Computed values

Al3CuIrRhHf3 (space group #174) by r2SCAN -> field gradient Vzz (Hf) 18.9 ×10²¹ V/m², field gradient's asymmetry (Hf) 0.13, quadrupole coupling size (Hf) 1536 MHz, highest NQR line (Hf) 329 MHz
CoPSe (space group #61), H_{i} defect by HSE06 -> transition level above valence band (+1/0) 1.01 eV, transition level below conduction band (+1/0) 0.46 eV
AgMnInTe3 (space group Cm) by r2SCAN+rVV10 -> rms displacement at 298 K (In, a) 0.139 Å, rms displacement at 298 K (In, b) 0.138 Å, rms displacement at 298 K (In, c) 0.143 Å, rms displacement at 298 K (Te, a) 0.137 Å, rms displacement at 298 K (Te, b) 0.143 Å, rms displacement at 298 K (Te, c) 0.137 Å
Ga5As3S3 (space group #25) by r2SCAN -> rms displacement at 298 K (S, a) 0.116 Å, rms displacement at 298 K (S, b) 0.098 Å, rms displacement at 298 K (S, c) 0.103 Å
ScSiTe3 (space group #162) by r2SCAN+rVV10 and r2SCAN -> hole polaron mass 0.47 m_e
CmFePO (space group #129) by r2SCAN -> field gradient's asymmetry (Fe) 0.30, field gradient's asymmetry (P) 0.39
Sn4AuAg3Sr2 (space group #115) by r2SCAN -> quadrupole coupling size (Au) 37.4 MHz, highest NQR line (Au) 18.7 MHz
PtOF2 (space group #29), F_{O} defect by r2SCAN+rVV10 with HSE06 band edges -> unpaired electrons (charge -1) 2
AuRuTa2 (space group #139), 197Au Mössbauer effect by r2SCAN -> quadrupole splitting (Au) -0.21 mm/s, field gradient Vzz (Au) -2.00 ×10²¹ V/m², field gradient's asymmetry (Au) 0.00
Na2Tl3OsO6 (space group C2/m), 189Os Mössbauer spectrum by r2SCAN -> quadrupole coupling (Os) 7.62 mm/s, field gradient Vzz (Os) 10.7 ×10²¹ V/m², field gradient's asymmetry (Os) 0.92
La2SrP (space group #166) by r2SCAN+rVV10 -> quadrupole coupling size (La) 1.62 MHz, highest NQR line (La) 0.346 MHz, field gradient Vzz (P) 0.44 ×10²¹ V/m², field gradient's asymmetry (P) 0.00
Ba5Si2Bi (space group #140) by r2SCAN -> volume 39.8 Å³ per atom